Calculated properties

crystal	space group	method	result	observed
WVO4	Pbcn, no. 60	r2SCAN+U	density 7.79 g/cm³; energy above competing phases 51 meV/atom; states at Fermi level 0.06 per eV per atom	-
ordered AcCd0.5Zn0.5	Fm-3m, no. 225	r2SCAN	density 8.23 g/cm³; energy above competing phases 17 meV/atom; cohesive energy 2.69 eV/atom; states at Fermi level 0.98 per eV per atom	-
D024 Pd3Hf	P6_3/mmc, no. 194	r2SCAN	density 13.10 g/cm³; energy above competing phases -121 meV/atom; cohesive energy 5.55 eV/atom; states at Fermi level 0.15 per eV per atom	-
InPdSm	P-62m, no. 189	r2SCAN	density 9.13 g/cm³; energy above competing phases -41 meV/atom; states at Fermi level 0.89 per eV per atom	-
MnZr5Sb2	I4/mcm, no. 140	r2SCAN	density 7.27 g/cm³; energy above competing phases 4 meV/atom; cohesive energy 5.19 eV/atom; states at Fermi level 0.62 per eV per atom	-
GaTi3C2 MAX phase	-	r2SCAN	density 5.26 g/cm³; cohesive energy 6.28 eV/atom; states at Fermi level 0.28 per eV per atom	-
Al3Ca2Ge	Cm, no. 8	r2SCAN	density 2.93 g/cm³; energy above competing phases 79 meV/atom; cohesive energy 3.52 eV/atom; states at Fermi level 0.40 per eV per atom	-
Ca6HfO8	Fm-3m	r2SCAN	density 4.20 g/cm³; energy above competing phases 12 meV/atom; cohesive energy 6.12 eV/atom	-
In4Sb3As	I-42m	r2SCAN+rVV10	density 5.67 g/cm³; energy above competing phases 8 meV/atom; cohesive energy 2.99 eV/atom	-
LuNdO3	Pnma, no. 62	r2SCAN	density 8.52 g/cm³; energy above competing phases 12 meV/atom	-
Co2Ba3O7	Ccce, no. 68	r2SCAN	density 6.35 g/cm³; energy above competing phases 103 meV/atom; cohesive energy 5.04 eV/atom	-
InNi7Si16	Fm-3m, no. 225	r2SCAN	density 4.79 g/cm³; energy above competing phases 183 meV/atom; cohesive energy 4.69 eV/atom; states at Fermi level 0.37 per eV per atom	-
half-Heusler NiTiSb	-	r2SCAN	density 7.32 g/cm³; energy above competing phases 52 meV/atom; cohesive energy 4.52 eV/atom; states at Fermi level 0.73 per eV per atom	-
Ni5O8	R-3m	r2SCAN+U	density 5.25 g/cm³; energy above competing phases 59 meV/atom	-
Cu2GeSeS2	Cc, no. 9	r2SCAN	density 4.91 g/cm³; energy above competing phases 2 meV/atom; cohesive energy 3.73 eV/atom	-
ordered AuInTe0.5S1.5	C2, no. 5	r2SCAN	density 6.53 g/cm³; energy above competing phases 112 meV/atom; cohesive energy 3.23 eV/atom	-
PdLu8Ge3O20	P1, no. 1	r2SCAN	density 8.12 g/cm³; energy above competing phases 104 meV/atom; cohesive energy 6.28 eV/atom	-
ordered In0.5Ga0.5O	Pbca, no. 61	r2SCAN	density 6.03 g/cm³; energy above competing phases 183 meV/atom; cohesive energy 4.24 eV/atom	-
Sn4Ti6Hf	R-3m, no. 166	r2SCAN	density 7.33 g/cm³; energy above competing phases 14 meV/atom; cohesive energy 4.71 eV/atom; states at Fermi level 0.60 per eV per atom	-
GeSeS	I2_12_12_1, no. 24	r2SCAN+rVV10	density 4.04 g/cm³; energy above competing phases 4 meV/atom; cohesive energy 3.63 eV/atom	GeSeS (β): density 3.6 g/cm³ (phase obtained by shock compression)
Pd3S2	R32, no. 155	r2SCAN	density 7.41 g/cm³; energy above competing phases 114 meV/atom; cohesive energy 3.92 eV/atom; states at Fermi level 0.36 per eV per atom	-
BiMn2O6	P-31m	r2SCAN	density 6.90 g/cm³; energy above competing phases -6 meV/atom; cohesive energy 4.60 eV/atom	-
Hf2B3	Cmcm, no. 63	r2SCAN+rVV10	density 11.74 g/cm³; energy above competing phases 6 meV/atom; cohesive energy 7.44 eV/atom; states at Fermi level 0.23 per eV per atom	-
beta-silver orthovanadate	-	r2SCAN+rVV10	density 6.11 g/cm³; energy above competing phases 46 meV/atom; cohesive energy 4.46 eV/atom	-
BeCd3S4	I-42m, no. 121	r2SCAN	density 4.47 g/cm³; energy above competing phases 31 meV/atom; cohesive energy 3.23 eV/atom	-
Th2C2Te	C2/m, no. 12	HSE06	density 9.42 g/cm³; energy above competing phases 6 meV/atom	-
double perovskite AlSr2SbO6	-	r2SCAN	density 5.94 g/cm³; energy above competing phases -28 meV/atom; cohesive energy 5.46 eV/atom	-
Ag2CdSiSe3S	Pc	r2SCAN+rVV10	density 5.32 g/cm³; energy above competing phases 21 meV/atom; cohesive energy 3.42 eV/atom	-
NbZrN2	P6_3/mmc, no. 194	r2SCAN	density 7.78 g/cm³; energy above competing phases 118 meV/atom; cohesive energy 6.95 eV/atom; states at Fermi level 0.52 per eV per atom	-
Ba3Ta5O15	P4/mbm	HSE06	density 8.17 g/cm³; energy above competing phases 12 meV/atom	-
TiNb2C2	R-3m	r2SCAN	density 6.83 g/cm³; energy above competing phases -13 meV/atom; cohesive energy 7.31 eV/atom; states at Fermi level 0.23 per eV per atom	-
Mo2Ta5	C2/m, no. 12	r2SCAN	density 15.07 g/cm³; energy above competing phases -3 meV/atom; cohesive energy 7.43 eV/atom; states at Fermi level 0.80 per eV per atom	-